- WCrFe4 in P-3m1: PBE lattice parameter a 4.615 angstrom, length of lattice vector c 7.600 angstrom